First-principles data

1. Al2NP [R3m], (11-20) slab, thickness t = 3.4 Å: PBE mean nearest-neighbor separation 1.935 angstrom, film thickness (nucleus to nucleus) 2.659 angstrom, minimum nearest-neighbour distance 1.810 angstrom
2. MgSiO3 [C2/m], (001) surface, 11.1 Å film: PBE mean nearest-neighbor separation 1.704 angstrom, film thickness (nucleus to nucleus) 10.01 angstrom, minimum nearest-neighbour distance 1.596 angstrom
3. RuNi, (101) film, about 8 Å thick ({111} on the underlying cubic axes), with Al for the outermost Ni: PBE mean nearest-neighbor separation 2.553 angstrom, height difference Δz between the highest and lowest atoms 6.558 angstrom, minimum distance d_min from a substitution site to any atom in the rest of the slab 2.559 angstrom
4. NbTaB2 [Amm2], (010) slab, thickness t = 8.2 Å: PBEsol mean nearest-neighbor separation 2.073 angstrom, film thickness (nucleus to nucleus) 6.400 angstrom, minimum nearest-neighbour distance 1.789 angstrom
5. GaAlN2 [P3m1], (11-20) surface, 4.7 Å film: LDA mean nearest-neighbor separation 1.833 angstrom, film thickness (nucleus to nucleus) 3.224 angstrom, minimum nearest-neighbour distance 1.777 angstrom
6. TeO2 (tellurium(IV) oxide) [P43212], (100) slab, thickness t = 9.6 Å: PBEsol mean nearest-neighbor separation 1.898 angstrom, film thickness (nucleus to nucleus) 9.098 angstrom, minimum nearest-neighbour distance 1.852 angstrom
7. zinc-blende CdSe [F-43m], (110) surface, 6.6 Å film: r²SCAN mean nearest-neighbor separation 2.604 angstrom, film thickness (nucleus to nucleus) 4.647 angstrom, minimum nearest-neighbour distance 2.585 angstrom
8. ZnMgO2 [R-3m], (11-20) slab, thickness t = 9.1 Å: PBE mean nearest-neighbor separation 2.053 angstrom, film thickness (nucleus to nucleus) 7.521 angstrom, minimum nearest-neighbour distance 1.999 angstrom
9. Ag [R-3m], (10-11) surface, 12.3 Å film: PBEsol mean nearest-neighbor separation 2.830 angstrom, film thickness (nucleus to nucleus) 10.71 angstrom, minimum nearest-neighbour distance 2.788 angstrom
10. delafossite PdCoO2 [R-3m], (11-20) surface, 7.2 Å film: PBE mean nearest-neighbor separation 1.903 angstrom, film thickness (nucleus to nucleus) 5.681 angstrom, minimum nearest-neighbour distance 1.848 angstrom
11. Bi2Te2S [R3m], sheet, 2 layers: PBE+D3(BJ) mean nearest-neighbor separation 2.972 angstrom, height difference Δz between the highest and lowest atoms 17.08 angstrom, avg. interlayer spacing 9.791 angstrom
12. In [I4/mmm], (100) surface, 16.8 Å film: r²SCAN mean nearest-neighbor separation 3.249 angstrom, film thickness (nucleus to nucleus) 14.79 angstrom, minimum nearest-neighbour distance 3.220 angstrom
13. 3R-niobium disulphide, nanosheet, 5 ML: PBE+D3(BJ) mean nearest-neighbor separation 2.466 angstrom, height difference Δz between the highest and lowest atoms 26.84 angstrom, avg. interlayer spacing 5.923 angstrom
14. IrMn3 [P63/mmc], (0001) slab, thickness t = 6.1 Å: PBE (remark: doubtful) mean nearest-neighbor separation 2.423 angstrom, film thickness (nucleus to nucleus) 3.968 angstrom, minimum nearest-neighbour distance 2.390 angstrom
15. BiScSb2Se3Te3 [Pm], nanosheet, 2 ML: PBE+D3(BJ) mean nearest-neighbor separation 2.815 angstrom, height difference Δz between the highest and lowest atoms 17.14 angstrom, avg. interlayer spacing 9.907 angstrom
16. 6H-lead diiodide [P3m1], nanosheet, 1 monolayer: PBE+D3(BJ) mean nearest-neighbor separation 3.245 angstrom, height difference Δz between the highest and lowest atoms 3.813 angstrom, lattice constant a 4.548 angstrom
17. NbRu3Al2 [P-3m1], (10-10) surface, 15.0 Å film: PBE mean nearest-neighbor separation 2.597 angstrom, film thickness (nucleus to nucleus) 13.56 angstrom, minimum nearest-neighbour distance 2.554 angstrom
18. beta-trisilicon tetranitride [P63/m], (0001) slab, thickness t = 7.3 Å: r²SCAN mean nearest-neighbor separation 1.673 angstrom, film thickness (nucleus to nucleus) 6.359 angstrom, minimum nearest-neighbour distance 1.598 angstrom
19. NbTiSi2 [Immm], (100) slab, thickness t = 7.1 Å: PBE mean nearest-neighbor separation 2.573 angstrom, film thickness (nucleus to nucleus) 5.394 angstrom, minimum nearest-neighbour distance 2.535 angstrom
20. TiZr2N3 [Immm], (001) slab, thickness t = 18.9 Å: PBEsol mean nearest-neighbor separation 2.163 angstrom, film thickness (nucleus to nucleus) 17.08 angstrom, minimum nearest-neighbour distance 2.046 angstrom
21. AlCo2Si2 [P-3m1], (10-10) slab, thickness t = 10.2 Å: PBE mean nearest-neighbor separation 2.286 angstrom, film thickness (nucleus to nucleus) 8.984 angstrom, minimum nearest-neighbour distance 2.265 angstrom
22. SnNi [Pnma], (100) slab, thickness t = 8.8 Å: PBEsol mean nearest-neighbor separation 2.499 angstrom, film thickness (nucleus to nucleus) 8.350 angstrom, minimum nearest-neighbour distance 2.435 angstrom
23. MoWTe4 [Pm], nanosheet, 2 ML: PBE+D3(BJ) mean nearest-neighbor separation 2.741 angstrom, height difference Δz between the highest and lowest atoms 10.99 angstrom, avg. interlayer spacing 6.834 angstrom
24. B2 RuAl [Pm-3m], (110) surface, 12.5 Å film: LDA mean nearest-neighbor separation 2.548 angstrom, film thickness (nucleus to nucleus) 10.44 angstrom, minimum nearest-neighbour distance 2.541 angstrom
25. GaAlO3, (100) film, about 12 Å thick (on the ordered crystal's own axes), with In for the outermost Al: PBE mean nearest-neighbor separation 1.885 angstrom, height difference Δz between the highest and lowest atoms 10.59 angstrom, minimum distance d_min from a substitution site to any atom in the rest of the slab 2.096 angstrom
26. CuO (copper(II) oxide) [P42/mmc], (101) slab, thickness t = 7.6 Å: PBEsol mean nearest-neighbor separation 1.855 angstrom, film thickness (nucleus to nucleus) 6.073 angstrom, minimum nearest-neighbour distance 1.820 angstrom
27. EuTe (europium(II) telluride) [Fm-3m], (001) slab, thickness t = 6.4 Å: PBEsol mean nearest-neighbor separation 3.171 angstrom, film thickness (nucleus to nucleus) 3.465 angstrom, minimum nearest-neighbour distance 3.171 angstrom
28. SnNiCu2 [Cmcm], (001) slab, thickness t = 4.3 Å: PBE mean nearest-neighbor separation 2.541 angstrom, film thickness (nucleus to nucleus) 2.735 angstrom, minimum nearest-neighbour distance 2.508 angstrom
29. YAlSi [Cmcm], (100) surface, 4.0 Å film: PBEsol mean nearest-neighbor separation 2.647 angstrom, film thickness (nucleus to nucleus) 2.008 angstrom, minimum nearest-neighbour distance 2.550 angstrom
30. ZnCdMg2S4 [R-3m], (11-20) slab, thickness t = 5.5 Å: PBEsol mean nearest-neighbor separation 2.502 angstrom, film thickness (nucleus to nucleus) 3.788 angstrom, minimum nearest-neighbour distance 2.409 angstrom
31. TiAs (titanium monoarsenide) [P63/mmc], (11-20) slab, thickness t = 5.5 Å: PBE mean nearest-neighbor separation 2.468 angstrom, film thickness (nucleus to nucleus) 4.073 angstrom, minimum nearest-neighbour distance 2.425 angstrom
32. SnSb2Se2Te2 [R3m], sheet, 1 layer: PBE+D3(BJ) mean nearest-neighbor separation 2.928 angstrom, height difference Δz between the highest and lowest atoms 10.61 angstrom, lattice constant a 4.177 angstrom